Calculated properties

- Co6Pt2Si (space group Cmcm), (010) surface: r²SCAN workfunction 4.9 eV
- Ti3Sc3N5 (space group C2/m): PBEsol ΔHf -1.9 eV atom⁻¹
- La2Li2Ge3 (space group Cmcm): r²SCAN calculated VBM–CBM gap 0.0 eV
- AlFe2Si (space group Fm-3m): r²SCAN shear elastic modulus 143 GPa, elastic modulus (E) 358 GPa
- manganese mononitride (space group I4/mmm): r²SCAN shear elastic modulus 79 GPa, elastic modulus (E) 196 GPa
- Au4Y2Na (space group I4/mmm): r²SCAN mean atomic volume 22 Å³/atom
- AlAgI4 (space group Pnma): r2SCAN+rVV10 shear elastic modulus 6 GPa, elastic modulus (E) 15 GPa
- VNH3O2F (space group Pc): r2SCAN+D4 ΔHf -1.6 eV atom⁻¹
- BiMg2CsTe (space group Pnma), H at an interstitial site: the study of a defect (r2SCAN, against HSE06's band edges) defect formation energy E_f (EF at midgap, most favorable chemical potentials) 1.25 eV
- BeIr2Si (space group P21): r²SCAN magnetic moment per atom 0.0 μ_B/atom
- RuIrTe4 (space group P21/c): r²SCAN bulk modulus 120 GPa
- FePt3Ga4 (space group R3): r²SCAN ΔHf -0.5 eV atom⁻¹
- NiLa2Sr2O7 (space group C2): HSEsol ΔHf -2.7 eV atom⁻¹
- Al8CaBa3 (space group Pmma): r²SCAN ΔHf -0.3 eV atom⁻¹
- AlCd2AgTe4 (space group I-42m): HSE06 calculated smallest direct gap 1.83 eV
- Sn4Cr3Sb3O20 (space group Cmm2): r²SCAN mean atomic volume 11 Å³/atom
- TlCaB5O10 (space group P21/c), (10-1) surface: r²SCAN surface energy γ 0.9 J m⁻²
- Cu3Cs3Sb2O8 (space group R-3m): r²SCAN ρ 4.69 g/cc, energy above the convex hull of competing phases 114 meV/atom, cohesive energy 3.86 eV atom⁻¹
- PZT 20/80 (space group Cmm2): r²SCAN ρ 7.73 g/cc, energy above the convex hull of competing phases 10 meV/atom, cohesive energy 5.82 eV atom⁻¹
- Bi3Hf11Cs (space group P-3m1): r²SCAN area fraction of the dominant facet family in the Wulff shape 91 %, equilibrium morphology flatness 18.15, crystal elongation from the Wulff construction 1, ECS sphericity 0.31
- CaMnSiO5 (space group C2/c): r²SCAN ρ 3.90 g/cc, energy above the convex hull of competing phases 2 meV/atom, cohesive energy 5.83 eV atom⁻¹
- SnY5Te4 (space group I4/m): r2SCAN+rVV10 magnetic moment per atom 0.0 μ_B/atom
- NbTi3Ba2As4O2 (space group Cmmm): r²SCAN ρ 5.69 g/cc, energy above the convex hull of competing phases 53 meV/atom, cohesive energy 5.18 eV atom⁻¹, density of states at the Fermi level 0.28 per eV per atom
- MnH4P2O5 (space group Cc): r2SCAN+U+rVV10 mean atomic volume 11 Å³/atom
- Tc2VSb (space group Fm-3m), (210) surface: r2SCAN+rVV10 surface energy γ 2.6 J m⁻²
- Sc3SbTe3 (space group I4132): r2SCAN+rVV10 bulk modulus 49 GPa
- TiRhLaBaO6 (space group P21/m): r²SCAN ρ 6.95 g/cc, energy above the convex hull of competing phases -5 meV/atom, cohesive energy 6.20 eV atom⁻¹
- Ca3Ba3Li8Si4N12 (space group P2): DD-r2SCANH with spin-orbit coupling Eg^dir − Eg (DD-r2SCANH) 0.07 eV
- Mg26LiSe26I (space group F-43m), (110) surface: r²SCAN surface energy γ 0.5 J m⁻²
- Te2Se (space group P-3m1): rev-vdW-DF2 ΔHf 0.0 eV atom⁻¹
- BeMgC (space group P4/nmm): r2SCAN+rVV10 shear elastic modulus 121 GPa, elastic modulus (E) 284 GPa
- silver metaantimonate (space group Pnn2): r²SCAN ρ 6.70 g/cc, energy above the convex hull of competing phases 44 meV/atom, cohesive energy 3.86 eV atom⁻¹